Computed values

crystal; symmetry; system; method; remark; result; measured
TiW(100) slab; Cmmm; 7.9 Å film; EAM (force field); -; surface energy γ 2.25 J/m²; -
zinc-blende GaAs; F-43m; -; DFT-r2SCAN; -; heat of formation -0.46 eV atom⁻¹; formation enthalpy = -17.7 kcal/mol, or -0.384 eV/atom (298 K)
SiGeO4(100) slab; Cmmm; 6.1 Å film; DFT-PBEsol; -; ionization energy 8.22 eV; -
MgZnO2; -; slab model of the (11-20) surface, about 8 Å thick ({110} on the underlying cubic axes); DFT-PBEsol; -; ionization energy 4.71 eV; -
Na2PS3; C2/m; neutral native phosphorus interstitial (P_i), 36-atom cell; PBE+D3; -; "cell spin magnetic moment 1 μ_B; largest single-site spin moment (m_max) 0.602 μ_B"; -
Sn2SiGe3; P3m1; Sb substituting for Sn (next to 4 Sn), 1 in 12; MACE-MPA-0 (machine-learned potential); -; substitution energy E_sub 0.07 eV; -
Ru2Ni3PtAl6; Cm; -; DFT-PBEsol; -; average volume per atom 12.7 Å3/atom; -
In3Al2P3As2(010) slab; Cm; 4.1 Å film; DFT-PBE; doubtful: it includes the strain energy of another functional's geometry; surface energy γ 0.52 J/m²; -
Mg2SnS3(010) slab; Immm; 11.0 Å film; DFT-HSE06; -; EA 2.38 eV; -
GaAlN2; C222; neutral gallium antisite on the aluminum site (Ga_Al), under -1.5% of biaxial strain in the (110) plane ({100} on the underlying cubic axes), 32-atom cell, from the pure elements; PBE+D3; doubtful: it includes the strain energy of another functional's geometry; E_form 1.98 eV; -
hexagonal GST124; R-3m; -; MACE-MPA-0 (machine-learned potential); -; heat of formation -0.03 eV atom⁻¹; formation enthalpy = -79.14 kJ/mol (layered tetradymite-like, 298 K, silver-saturated, extrapolated from 455-505 K, EMF of galvanic cells)
FeCoPtNi; Pm; -; WC; -; "density of states N(E) averaged over approximately E_F ± 0.4 eV 1.089 states/eV per atom; degree of spin polarisation around E_F -38.42 %; largest single-site spin moment (m_max) 2.728 μ_B"; -